Simulation summary

ZnCuRh4O8 (F-43m) by PBEsol => density of states within about 0.4 eV of the Fermi energy 0.388 states/eV per atom, ZnRh2O4–CuRh2O4 mixing energy (Fd-3m endmembers as reference) -2.061 meV per atom
NiSe2 (Pa-3), neutral Ni vacancy, 24-atom cell, Ni-rich by PBEsol => formation enthalpy 1.08 eV
Fe2CoNi5 (Pmmm) by PBEsol => density of states within about 0.4 eV of the Fermi energy 0.792 states/eV per atom, spin polarization near the Fermi level -51.38 %, largest on-site spin moment 2.768 μB
Hf6CoBi2 (P-62m) by WC => density of states within about 0.4 eV of the Fermi energy 0.731 states/eV per atom
CuPt-ordered InGaSb2 (R3m), (11-20) surface plane, 9.1 Å thin film by PBE+D3(BJ) => electron affinity (EA) 3.90 eV
HfVO4 (I-4m2) by PW91 => largest on-site spin moment 0.972 μB
As2Te3 (C2/m), two-dimensional structure, thickness of 3 layers by PBE+D3(BJ) => effective mass of electrons 0.07 m_e
Ni3Au2 (R-3m) by PBEsol => net spin moment 0.32 μ_B/atom
PdPtSe4 (P21/c) by PBEsol => mass density 8.867 g cm⁻³, ⟨dNN⟩ 2.536 Å, a-axis length 6.144 Å, b-axis lattice constant 6.137 Å, c-axis length 6.134 Å, interaxial angle β in the conventional cell 90.59 degrees
LaYO3 (P3m1), (11-20) surface plane, 9.5 Å thin film by PBE => ⟨dNN⟩ 2.256 Å, distance between the top and bottom atomic planes of the slab 8.000 Å, shortest interatomic distance d_min 2.140 Å
TiTaGe2Si2 (F222), (110) surface plane, 8.5 Å thin film by PBEsol => ⟨dNN⟩ 2.540 Å, distance between the top and bottom atomic planes of the slab 7.670 Å, shortest interatomic distance d_min 2.497 Å
NaSrAs (P-62m), neutral V_Na, vs. pure elements, 27 atoms/cell by MACE-MPA-0 (machine-learned potential) => formation enthalpy 0.92 eV